First-principles data

- Al(C2H5)(EtCp) adsorbed on Al-terminated NiAl(100): rev-vdW-DF2 (remark: an adsorbate's ring lies on the surface, and has nearly left its metal; some starts fell apart, so it may be short-lived) shortest Al(adsorbate)–Al(surface) bond length 2.73 Å, shortest adsorbate-to-substrate C–Al bond distance 2.03 Å, max. Al-C bond length (adsorbate) 2.04 Å, maximum C-C bond length within the adsorbate 1.56 Å
- H-Si(100)(2×1) with one Si-H bond on each dimer atom, one impact of a neutral 50 eV Ar atom, incident at 55° from the normal, on a line that passes 1.07 Å from H 1.4 Å above the top and 1.85 Å from Si at the top, slab at 0 K, depths below the host's highest atom, negative above it: r2SCAN molecular dynamics (remark: one trajectory, not a mean) PE gain (t = 0.8 fs) -0.01 eV, PE gain (t = 5 fs) 0.11 eV, PE gain (t = 9.2 fs) 0.75 eV, PE gain (t = 13.5 fs) 2.23 eV, PE gain (t = 18.2 fs) 2.91 eV, PE gain (t = 23.1 fs) 5.80 eV
- β-gallium oxide, substitutional magnesium impurity at the gallium site paired with a substitutional magnesium impurity at the gallium site, charge 0, spin 1, on the Ga site with 4 O at a mean 1.84 Å and the Ga site with 6 O at a mean 2.00 Å, about C1 symmetry, nucleus: Ga with 4 O at 1.81 to 1.90 Å, 4.82 Å from the atom with the most spin: HSE06 (remark: the isotropic part lacks core polarization) ⁶⁹Ga A-tensor eigenvalue of least magnitude -31.9 MHz, intermediate-magnitude principal value of the ⁶⁹Ga hyperfine tensor -32.8 MHz, gallium-69 hyperfine parameter along the principal axis of strongest coupling -33.6 MHz
- niobium arsenide (NbAs) (I4_1md), substrate-free layer, 0.68 nm thick, parallel to the (112) plane, 6 atomic layers, unlike faces with the top one Nb-terminated, with 3.2 N atoms/nm² adsorbed in an ordered layer on the top face, 300 K, current along [1-10]: r²SCAN (remark: not checked against measurements; magnetic here, unlike the bulk, perhaps spuriously; functionals differ widely on its moments; very sensitive to the Fermi level) Sharvin conductance per width GSh/W at a Fermi-level offset of -0.2 eV 1.61 G₀/nm, Sharvin conductance per width GSh/W at a Fermi-level offset of -0.1 eV 1.34 G₀/nm, Sharvin conductance per width GSh/W at a Fermi-level offset of +0.1 eV 1.32 G₀/nm, Sharvin conductance per width GSh/W at a Fermi-level offset of +0.2 eV 2.01 G₀/nm
- α-cristobalite SiO2(101) with 4.9 Si-H per nm², surface Si atom (bonded to 3 O, and to O of the adsorbate; 0.5 Å below the adsorbate-free surface's top heavy atom) beside reacted acetic acid (turned into C2H5O2 (with H from the slab, on Si)), coverage 0.61 per nm²: PBEsol ΔSCF on r2SCAN+rVV10 geometries (remark: its lab check passed, but had no case like this; other products may be lower) Si 2p3/2 binding energy (referenced to the vacuum level of the adsorbate-free surface, calibrated to one measured line) 107.94 eV, binding energy offset of the silicon 2p3/2 photoemission peak from the substrate's own peak -0.19 eV
- Au(111) with no preadsorbed species, band of the antisymmetric Si-C stretch of CH3 bonded to Si (mixed with the rock of CH3 bonded to Si; one mode per cell) at the reacting site after the step SiMe3(NMe2) → SiMe3* + NMe2*, 1.2 nm² cell: PBEsol (remark: the real surface's full reconstruction is left out; the product may have lower forms) average length of the stretching bonds 1.877 Å
- amorphous multicomponent oxide with In, Ga and Zn cations in a mole ratio of 10:1:1, O atom (bonded to 4 In at 2.10 to 2.32 Å), defect-free, quenched sample 6: r²SCAN (remark: such values missed their lab check; a learned potential made the glass) ¹⁷O C_Q -2.30 MHz, asymmetry ηQ of the quadrupole coupling tensor 0.60
- baddeleyite-type hafnium oxide, substitutional barium impurity at the hafnium site paired with a substitutional tungsten impurity at the hafnium site, charge -1, spin 1/2, about C1 symmetry, nucleus: O with 1 W at 2.11 Å and 3 Hf at 2.17 to 2.36 Å, 2.11 Å from the atom with the most spin: HSE06 smallest-magnitude principal value of the ¹⁷O hyperfine tensor 5.56 MHz, oxygen-17 hyperfine interaction tensor eigenvalue with the middle absolute value 7.04 MHz, ¹⁷O principal hyperfine coupling constant (largest in magnitude) -14.7 MHz, core-polarisation term of the isotropic ¹⁷O HFCC 3.94 MHz
- aqueous Si–N bond breaking in Si(NH2)(OH)2–N(SiH3)2 (model cluster for silicon nitride) by the HO2⁻ ion without breaking its O–O bond, 3 further explicit waters, etchant at 1 mol/L, associative path: r2SCAN-D4/SMD//B3LYP-D4 (remark: this method missed its lab check; ωB97M-V's Si-N barriers are far below those from measured etch rates) Gibbs free energy of activation ΔG‡ at 25 °C for the greatest climb from the reactants or any previously reached minimum 53.5 kJ/mol, log₁₀(k_TST/s⁻¹) per bond (25 °C, [etchant] = 1 M) 3.4
- titanium disilicide (TiSi2) (Fddd), F randomly substituted for Si, 11.9 per 100 lattice sites, or 18% of the Si sites: PBEsol (remark: the lattice partly rebuilt itself on relaxing) mass density 4.00 g/cm³, relative volume difference from the pristine crystal with the same number of sites (uncertain by 0.5 percentage points or more) 1.3 %
- non-crystalline In-Zn oxide of metal composition In:Zn = 2:1, O atom (bonded to 2 In and 2 Zn; 2.63 Å from the defect) at interstitial H (charge -1; as H on metal; nearest metals In at 2.0 Å, In at 2.1 Å, In at 2.8 Å, In at 3.0 Å and Zn at 3.0 Å): r²SCAN (remark: not checked against measurements; a learned potential made the glass; usually not the lowest form at this charge; includes a lasting rearrangement of the glass; without the cell's charged background, about 0.2 eV higher per unit of positive charge; with the core hole its sign may differ) initial-state O 1s core-level binding energy shift relative to the O average in the defect-free film 0.19 eV, initial-state O 1s core-level shift (CLS) from the same atom's binding energy in the pristine structure 0.07 eV
- diniobium nitride (Nb2N) (P-31m), substitutional palladium impurity at the nitrogen site, the lowest of the inequivalent sites: RPBE on r2SCAN geometries (remark: not checked against measurements) Pd impurity formation energy, referenced to bulk Pd and N2 6.46 eV
- Ni2Si (Pnma), dissolved Mg, rich limits set by the pure elements or spontaneous vacancies, ignoring other compounds: r²SCAN (remark: this method missed its lab check) equilibrium activation energy Q for diffusion via Ni vacancies in the Ni-rich limit, measured from its lowest-energy site 4.08 eV, Q (V_Ni mechanism, equilibrium, Si-rich, from the most stable site) 1.65 eV
- a Si vacancy near the interface of HfO2 on Si(001), 1.6 Å into the Si from interface 2, the lower (001) face of Si against HfO2, at a site bonded to 4 Si, Fermi level at the VBM of Si, against Si: r²SCAN (remark: one site in one model; includes a wider rearrangement of the stack; not checked against measurements) defect formation energy E_f for q = -2 3.78 eV
- antipolar orthorhombic ZrO2 (space group 61, Pbca) with Al occupying 6.25% of cation sites and compensating vacancies on 1.56% of O sites, dopant layers filling adjacent cation planes in turn along the polar phase's b axis, stress-free, Zr30Al2O63 cell: r2SCAN+rVV10 (remark: not checked against measurements) shortest pseudocubic lattice parameter 5.021 Å, intermediate edge length of the pseudocubic cell 5.069 Å, pseudocubic long-axis length 5.232 Å
- amorphous multicomponent oxide with In, Ga and Zn cations in a mole ratio of 4:2:3, O atom (neighbours Ga at 1.86 Å (which has 4 O), In at 2.18 Å (6 O), In at 2.18 Å (6 O)), defect-free, quenched sample 5, 1 eV broadening, energy scale calibrated to ZnO's measured peak: r2SCAN with a full core hole (remark: not checked against measurements; a learned potential made the glass) oxygen K-edge photoabsorption cross section at peak 1 of 3 1.10 Mb, cross section at the 2nd of 3 maxima in the O K-edge NEXAFS 0.83 Mb, oxygen K-edge X-ray absorption cross section at peak 3 of 3 0.73 Mb
- non-crystalline In-Zn oxide of metal composition In:Zn = 1:2, hydroxyl's H at interstitial H (charge -1; with two electrons trapped on metals): LAK on r2SCAN geometries (remark: such values missed their lab check, which had only other elements; a learned potential made the glass; most sites may ionize in a larger cell; most sites include a lasting rearrangement of the glass; most sites are probably less stable than at charge +1) absolute ²H quadrupole coupling constant C_Q, averaged over 29 sites 0.246 MHz, unsigned quadrupolar coupling C_Q of the ²H nucleus, lowest value among 29 sites 0.134 MHz, highest absolute value of C_Q(²H) across 29 sites 0.320 MHz, 1σ spread in the magnitude of C_Q(²H) across 29 sites 0.049 MHz, site-averaged ²H NMR quadrupolar coupling magnitude C_Q (5 sites whose oxygen is bonded to 2 indium and 1 zinc neighbours) 0.205 MHz, site-averaged ²H NMR quadrupolar coupling magnitude C_Q (4 sites whose oxygen is bonded to 1 indium and 1 zinc neighbours) 0.260 MHz
- ordered Hf0.5Zr0.5O2 (P2_1), substitutional palladium impurity at the zirconium site, an ordered alloy: r2SCAN with HSE06 band edges (remark: less sure for a partly filled d or f shell; the host's gap may be too narrow) (+2/0) charge transition level above the VBM 0.86 eV, (+2/0) charge transition level below the CBM 4.85 eV, (0/−1) charge transition level above the VBM 2.12 eV, (0/−1) charge transition level below the CBM 3.59 eV, (−1/−2) charge transition level above the VBM 2.82 eV, (−1/−2) charge transition level below the CBM 2.88 eV
- gaseous GaCl(NMe2)2, name: chlorobis(dimethylamido)gallium: G0W0@ωB97X-D3(BJ)//ωB97X-D3(BJ) (remark: not checked against measurements) binding energy of the occupied level numbered 14 from the HOMO, degenerate sets counted once 23.0 eV, binding energy of the occupied level numbered 15 from the HOMO, degenerate sets counted once 24.3 eV, binding energy of the occupied level numbered 16 from the HOMO, degenerate sets counted once 26.2 eV, binding energy of the occupied level numbered 17 from the HOMO, degenerate sets counted once 26.3 eV, binding energy of the occupied level numbered 18 from the HOMO, degenerate sets counted once 26.4 eV, binding energy of the occupied level numbered 19 from the HOMO, degenerate sets counted once 27.8 eV
- elementary step Al(N(CH3)2)(C5H4Et)* -> Al(C5H4Et)* + N(CH3)2* over Al/Co-terminated CoAl(110): harmonic transition-state theory on optB88-vdW//rev-vdW-DF2 (remark: the same calculation in rev-vdW-DF2 missed its lab check on barriers; an adsorbate's ring lies on the surface, and has nearly left its metal) log₁₀ of the forward rate constant kf (s⁻¹) at 200 °C 5.2, log₁₀ of the forward rate constant kf (s⁻¹) at 300 °C 6.6, log₁₀ of the forward rate constant kf (s⁻¹) at 400 °C 7.7
- O interstitial in amorphous Ga-Zn-O (Ga:Zn = 1:2), at a site where it rests at charge 0 as a peroxide ion, with O bonded to Ga at 1.86 Å, Zn at 2.09 Å, and O bonded to Zn at 1.91 Å, Zn at 2.12 Å, Fermi level at the conduction band minimum, against ½O2: HSE06 (remark: a learned potential made the glass; not checked against measurements, and a related check on crystals missed; one site in one model) E^f (q = 0) 1.21 eV, E^f (q = -2) -1.55 eV
- carbon (C) (Fd-3m), substitutional germanium atom paired with a substitutional nitrogen atom, charge 0, spin 1/2, about Cs symmetry, nucleus: C with 4 C at 1.54 to 1.55 Å, 2.52 Å from the atom with the most spin, mean of 2 alike: r2SCAN on HSE06 geometries (remark: in a test radical the isotropic part was over 25% off the all-electron value) carbon-13 contact hyperfine coupling 13.0 MHz, ¹³C anisotropic hyperfine parameter b (A∥ = a + 2b) 1.26 MHz
- surface reaction SiHCl3_ad → SiCl3_ad + H_ad on Si-terminated Mo3Si(110) in the presence of 11.8 coadsorbed N per nm², 1.35 nm² cell: r2SCAN+rVV10//rev-vdW-DF2 (remark: not checked against measurements; the surface itself rearranges; the layer rearranges into a lower form than its reference; the layer rearranges into a higher form than its reference, and a lower one may exist; the layer has a lower arrangement that the search missed; may include a further rebuilding of the surface) reaction energy for separately adsorbed reactants and products -1.49 eV
- reaction Rh(CH2CHCH2)(CO)2* → Rh(CH2CCH2)(CO)2* + H* on Si-terminated MnP-type RhSi(011) (axes b < a < c) precovered with 12.6 H per nm², 1.58 nm² cell: harmonic transition-state theory on RPBE//rev-vdW-DF2 (remark: the layer rearranges into a higher form than its reference, and a lower one may exist; the barrier may be too low, as DFT didn't follow the whole path; may be too fast, as any rise to the separated fragments isn't counted) decadic logarithm of the reactive sticking coefficient at 300 °C in the absence of blocking by the layer -26.1